DFT results

According to r2SCAN, ThB12H12 (#9) has a hole effective mass along a of 3.9 m_0 and a hole eff. mass (b direction) of 5.4 m_0. According to r2SCAN, Pd3Pt3Ag2 (#12) (remark: metallic, and in good metals electrons carry most of the heat) has a B/G of 3.66, a longitudinal sound velocity of 4.13 km s⁻¹, a transverse elastic wave velocity v_t of 1.85 km s⁻¹, a mean sound speed of 2.08 km s⁻¹, a Debye temperature (Θ_D) of 248 K and a κ_L,min of 0.70 W m⁻¹ K⁻¹. According to r2SCAN, Zr6CoZn5 (Immm) has a formation energy per atom of -0.31 eV per atom. At the r2SCAN level, Ba4AgZn3 (#25) shows a DOS at the Fermi level of 0.94 per eV per atom. According to r2SCAN, Rh2Zn5 (#55) has a perceptual lightness L* of 76, an a* of 1, a b* (CIELAB color) of 13 and a CIE 1976 a,b chroma of 13. At the r2SCAN level, Pb4(BO3)2(SO4) (#14) shows a S-site V_zz of -0.98 ×10²¹ V/m², a sulfur electric field gradient (EFG) asymmetry parameter of 0.87, a magnitude of e²qQ/h at the S site of 1.64 MHz and a highest nuclear quadrupole resonance frequency of sulfur of 0.920 MHz. At the r2SCAN level, NbMoRu (#129) shows a reflectivity for light of wavelength 450 nm of 64 %, a reflectivity for light of wavelength 550 nm of 64 %, a reflectivity for light of wavelength 633 nm of 66 % and a reflectivity for light of wavelength 650 nm of 66 %. At the HSE06 level, Rh5CuIn4 (P4/mmm) shows a calculated bandgap of 0.00 eV. At the r²SCAN+rVV10 level, Ag2MgAlTe4 (#82) shows a formation energy per atom of -0.40 eV per atom. Experimentally, KYbSiS4 (monoclinic) has a density of 3.621 g/cm³ (single crystal, calculated from X-ray cell, X-ray diffraction). At the r2SCAN level, KYbSiS4 (P21) shows an E_above_hull of 0.0 meV/atom, a cohesion energy of 4.27 eV per atom, a crystal density of 3.54 g/cm3 and a formation energy per atom including spin-orbit coupling of -1.514 eV per atom. At the r2SCAN level, MgPtZn (#74) shows a product of resistivity and electron mean free path along the least favourable axis of 26.9 ×10⁻¹⁶ Ω m². According to r2SCAN, Hf2NbC2 (#15) has a single-crystal elastic constant C11 of 409 GPa, a single-crystal elastic constant C12 of 96.5 GPa, a single-crystal elastic constant C13 of 130 GPa, a single-crystal elastic constant C22 of 322 GPa, a single-crystal elastic constant C23 of 99.4 GPa and a single-crystal elastic constant C33 of 400 GPa. According to r2SCAN, TaCo2Rh (#123) has a calculated band gap with SOC of 0.00 eV. According to r²SCAN+U, ZnCrO(PO4) (#15) has a bandgap pressure coefficient α_P of 26.8 meV/GPa, a calculated hydrostatic deformation potential of the gap (dE_g/dlnV) of -3.64 eV, a calculated volume deformation potential of the minimum direct band gap of -3.69 eV, a volume scaling exponent of the magnetic moment of 0.17 and a bulk modulus −V(∂P/∂V) of 136 GPa. At the r2SCAN level, CaSc5Al3 (#193) shows a magnetic transition temperature from mean-field theory (MFT) of 132 K, a Curie–Weiss θ of 132 K and a magnon bandwidth W of 181 meV. According to r²SCAN+rVV10, CsLaHgTe3 (Cmcm) has a density of states effective mass for electrons of 0.29 m_0, an effective density of states at the conduction band edge at room temperature of 4e+18 cm⁻³, an energy separation between the two lowest conduction bands of 0.64 eV, a m_h of 0.60 m_0, a DOS effective mass m*_DOS (holes) of 0.85 m_0 and an effective valence band density of states (300 K) of 2e+19 cm⁻³.